Simulation summary

[GGA-PBEsol] SrPbCu2Sb2 in P-3m1: elastic stiffness constant C33 = 61.93 GPa, elastic stiffness constant C44 = 30.27 GPa, Poisson's ratio (Voigt–Reuss–Hill average) = 0.288, longitudinal sound speed in the polycrystalline material = 3.567 km s⁻¹, transverse acoustic velocity vT in polycrystalline form = 1.947 km s⁻¹, Debye temperature from elastic constants = 222.5 K
[GGA-PBEsol] SrNiSn2Si in #107: elastic stiffness constant C33 = 124.6 GPa, elastic stiffness constant C44 = 43.32 GPa, Poisson's ratio (Voigt–Reuss–Hill average) = 0.277, longitudinal sound speed in the polycrystalline material = 4.464 km s⁻¹, transverse acoustic velocity vT in polycrystalline form = 2.478 km s⁻¹, Debye temperature from elastic constants = 295.9 K
[HSE] MnNbAl in #194: elastic stiffness constant C33 = 209.6 GPa, elastic stiffness constant C44 = 53.00 GPa, largest single-site spin moment (m_max) = 3.978 μ_B, Poisson's ratio (Voigt–Reuss–Hill average) = 0.238, longitudinal sound speed in the polycrystalline material = 5.937 km s⁻¹, transverse acoustic velocity vT in polycrystalline form = 3.481 km s⁻¹
[GGA-PBEsol] Al4AsSe3 in #139: elastic stiffness constant C33 = 147.7 GPa, elastic stiffness constant C44 = 26.00 GPa, Poisson's ratio (Voigt–Reuss–Hill average) = 0.298, longitudinal sound speed in the polycrystalline material = 5.249 km s⁻¹, transverse acoustic velocity vT in polycrystalline form = 2.815 km s⁻¹, Debye temperature from elastic constants = 350.0 K
[GGA-PBEsol] MgZn2-type Na2K: elastic stiffness constant C33 = 10.89 GPa, elastic stiffness constant C44 = 2.70 GPa, Poisson's ratio (Voigt–Reuss–Hill average) = 0.282, longitudinal sound speed in the polycrystalline material = 3.161 km s⁻¹, transverse acoustic velocity vT in polycrystalline form = 1.743 km s⁻¹, Debye temperature from elastic constants = 160.6 K
[GGA-PBEsol] In4GaAl3Sb8 in #115: elastic stiffness constant C33 = 69.37 GPa, elastic stiffness constant C44 = 31.51 GPa, Poisson's ratio (Voigt–Reuss–Hill average) = 0.281, hardness (Vickers, empirical estimate) = 3.718 GPa, longitudinal sound speed in the polycrystalline material = 3.944 km s⁻¹, transverse acoustic velocity vT in polycrystalline form = 2.178 km s⁻¹
[HSE] SrZn2Pd3 in #191: elastic stiffness constant C33 = 184.8 GPa, elastic stiffness constant C44 = 42.09 GPa, largest normal-mode wavenumber at the simulation cell's Brillouin-zone center = 236.5 cm-1, Poisson's ratio (Voigt–Reuss–Hill average) = 0.290, longitudinal sound speed in the polycrystalline material = 4.367 km s⁻¹, transverse acoustic velocity vT in polycrystalline form = 2.377 km s⁻¹
[GGA-PBEsol] BeCaSnSiP4 in #82: elastic stiffness constant C33 = 110.8 GPa, elastic stiffness constant C44 = 0.53 GPa, Poisson's ratio (Voigt–Reuss–Hill average) = 0.455
[rVV10] TiZrSSe3 in #156: elastic stiffness constant C33 = 43.86 GPa, elastic stiffness constant C44 = 11.66 GPa, Poisson's ratio (Voigt–Reuss–Hill average) = 0.241
[GGA-PBEsol] Ti6CSb in R-3: elastic stiffness constant C33 = 238.0 GPa, elastic stiffness constant C44 = 69.39 GPa, Poisson's ratio (Voigt–Reuss–Hill average) = 0.264, longitudinal sound speed in the polycrystalline material = 6.458 km s⁻¹, transverse acoustic velocity vT in polycrystalline form = 3.657 km s⁻¹, Debye temperature from elastic constants = 482.4 K
[GGA-PBEsol] GaB4P5 in #160: elastic stiffness constant C33 = 330.6 GPa, elastic stiffness constant C44 = 72.75 GPa, Poisson's ratio (Voigt–Reuss–Hill average) = 0.234, hardness (Vickers, empirical estimate) = 13.37 GPa, longitudinal sound speed in the polycrystalline material = 8.628 km s⁻¹, transverse acoustic velocity vT in polycrystalline form = 5.083 km s⁻¹
[GGA-PBEsol] WMo3C4 in #187: elastic stiffness constant C33 = 917.0 GPa, elastic stiffness constant C44 = 286.6 GPa, Poisson's ratio (Voigt–Reuss–Hill average) = 0.218, longitudinal sound speed in the polycrystalline material = 8.341 km s⁻¹, transverse acoustic velocity vT in polycrystalline form = 5.008 km s⁻¹, Debye temperature from elastic constants = 760.8 K
[GGA-PBEsol] Zr3Cd3Cu2 in #189: elastic stiffness constant C33 = 110.9 GPa, elastic stiffness constant C44 = 41.56 GPa, Poisson's ratio (Voigt–Reuss–Hill average) = 0.388, longitudinal sound speed in the polycrystalline material = 4.111 km s⁻¹, transverse acoustic velocity vT in polycrystalline form = 1.760 km s⁻¹, Debye temperature from elastic constants = 223.7 K
[GFN1-xTB (tight binding)] NbWSSe3 in #156: elastic stiffness constant C33 = 96.48 GPa, elastic stiffness constant C44 = 2.19 GPa, Poisson's ratio (Voigt–Reuss–Hill average) = 0.373
[r2SCAN+D3(BJ)] TaZr2S5Se in #156: elastic stiffness constant C33 = 40.99 GPa, elastic stiffness constant C44 = 8.70 GPa, Poisson's ratio (Voigt–Reuss–Hill average) = 0.267
[GGA-PBEsol] ZnInAl in #129: elastic stiffness constant C33 = 110.3 GPa, elastic stiffness constant C44 = 17.70 GPa, Poisson's ratio (Voigt–Reuss–Hill average) = 0.353, longitudinal sound speed in the polycrystalline material = 3.816 km s⁻¹, transverse acoustic velocity vT in polycrystalline form = 1.817 km s⁻¹, Debye temperature from elastic constants = 228.6 K
[HSE] LuTi2InC in #123: elastic stiffness constant C33 = 283.9 GPa, elastic stiffness constant C44 = 79.85 GPa, Poisson's ratio (Voigt–Reuss–Hill average) = 0.203, longitudinal sound speed in the polycrystalline material = 5.836 km s⁻¹, transverse acoustic velocity vT in polycrystalline form = 3.564 km s⁻¹, Debye temperature from elastic constants = 455.5 K
[GGA-PBEsol] TiNbGaC in P-3m1: elastic stiffness constant C33 = 291.6 GPa, elastic stiffness constant C44 = 125.2 GPa, Poisson's ratio (Voigt–Reuss–Hill average) = 0.215, longitudinal sound speed in the polycrystalline material = 6.976 km s⁻¹, transverse acoustic velocity vT in polycrystalline form = 4.202 km s⁻¹, Debye temperature from elastic constants = 577.0 K
[GGA-PBEsol] Cs2ZnCl2Br2 in #139: elastic stiffness constant C33 = 29.98 GPa, elastic stiffness constant C44 = 2.94 GPa, Poisson's ratio (Voigt–Reuss–Hill average) = 0.322, longitudinal sound speed in the polycrystalline material = 2.513 km s⁻¹, transverse acoustic velocity vT in polycrystalline form = 1.287 km s⁻¹, Debye temperature from elastic constants = 135.2 K
[rVV10] HfMo4Se9Te in P3m1: elastic stiffness constant C33 = 50.44 GPa, elastic stiffness constant C44 = 16.07 GPa, Poisson's ratio (Voigt–Reuss–Hill average) = 0.253
[HSE12] Ca4SbAs in #123: elastic stiffness constant C33 = 90.34 GPa, elastic stiffness constant C44 = 17.16 GPa, Poisson's ratio (Voigt–Reuss–Hill average) = 0.244, longitudinal sound speed in the polycrystalline material = 4.734 km s⁻¹, transverse acoustic velocity vT in polycrystalline form = 2.754 km s⁻¹, Debye temperature from elastic constants = 289.7 K
[GGA-PBEsol] ZrTiIr6 in #123: elastic stiffness constant C33 = 456.7 GPa, elastic stiffness constant C44 = 233.8 GPa, Poisson's ratio (Voigt–Reuss–Hill average) = 0.268, longitudinal sound speed in the polycrystalline material = 5.415 km s⁻¹, transverse acoustic velocity vT in polycrystalline form = 3.048 km s⁻¹, Debye temperature from elastic constants = 412.5 K
[GGA-PBEsol] Sc3PTe2 in #139: elastic stiffness constant C33 = 99.33 GPa, elastic stiffness constant C44 = 31.96 GPa, Poisson's ratio (Voigt–Reuss–Hill average) = 0.254, longitudinal sound speed in the polycrystalline material = 4.950 km s⁻¹, transverse acoustic velocity vT in polycrystalline form = 2.843 km s⁻¹, Debye temperature from elastic constants = 333.3 K
[GGA-PBEsol] Cu2CoBr4 in #121: elastic stiffness constant C33 = 34.07 GPa, elastic stiffness constant C44 = 17.54 GPa, largest single-site spin moment (m_max) = 2.244 μ_B, Poisson's ratio (Voigt–Reuss–Hill average) = 0.296, longitudinal sound speed in the polycrystalline material = 2.847 km s⁻¹, transverse acoustic velocity vT in polycrystalline form = 1.534 km s⁻¹
[GGA-PBEsol] RbAgF2 in #166: elastic stiffness constant C33 = 61.83 GPa, elastic stiffness constant C44 = 2.08 GPa, Poisson's ratio (Voigt–Reuss–Hill average) = 0.416, longitudinal sound speed in the polycrystalline material = 2.408 km s⁻¹, transverse acoustic velocity vT in polycrystalline form = 0.912 km s⁻¹, Debye temperature from elastic constants = 105.8 K
[HSE] LaAuZnAl2 in #119: elastic stiffness constant C33 = 141.0 GPa, elastic stiffness constant C44 = 48.50 GPa, Poisson's ratio (Voigt–Reuss–Hill average) = 0.267, longitudinal sound speed in the polycrystalline material = 4.501 km s⁻¹, transverse acoustic velocity vT in polycrystalline form = 2.537 km s⁻¹, Debye temperature from elastic constants = 306.2 K
[GGA-PBEsol] IrNi2InB in P4/mmm: elastic stiffness constant C33 = 473.0 GPa, elastic stiffness constant C44 = 24.75 GPa, polarization-averaged intraband plasma energy = 4.008 eV, basal-plane Drude plasma energy ħω_p = 4.139 eV, free-carrier plasma energy in the c direction = 3.733 eV, ρ × λ (directional average) = 12.21 10⁻¹⁶ Ω m²
[HSE] Mo2Al in #140: elastic stiffness constant C33 = 367.3 GPa, elastic stiffness constant C44 = 108.1 GPa, Poisson's ratio (Voigt–Reuss–Hill average) = 0.296, longitudinal sound speed in the polycrystalline material = 6.657 km s⁻¹, transverse acoustic velocity vT in polycrystalline form = 3.584 km s⁻¹, Debye temperature from elastic constants = 482.0 K
[rVV10] WNbS2Se2 in #160: elastic stiffness constant C33 = 55.21 GPa, elastic stiffness constant C44 = 11.94 GPa, Poisson's ratio (Voigt–Reuss–Hill average) = 0.262
[rVV10] SnMo4S3Se7 in #156: elastic stiffness constant C33 = 50.01 GPa, elastic stiffness constant C44 = 14.10 GPa, Poisson's ratio (Voigt–Reuss–Hill average) = 0.257
[GGA-PBEsol] Ta3RuCd2 in #123: elastic stiffness constant C33 = 206.2 GPa, elastic stiffness constant C44 = 94.04 GPa, Poisson's ratio (Voigt–Reuss–Hill average) = 0.332, longitudinal sound speed in the polycrystalline material = 4.239 km s⁻¹, transverse acoustic velocity vT in polycrystalline form = 2.128 km s⁻¹, Debye temperature from elastic constants = 273.8 K
[GGA-PBEsol] HfMo3C2N2 in #156: elastic stiffness constant C33 = 735.9 GPa, elastic stiffness constant C44 = 241.9 GPa, Poisson's ratio (Voigt–Reuss–Hill average) = 0.233, longitudinal sound speed in the polycrystalline material = 7.762 km s⁻¹, transverse acoustic velocity vT in polycrystalline form = 4.578 km s⁻¹, Debye temperature from elastic constants = 689.3 K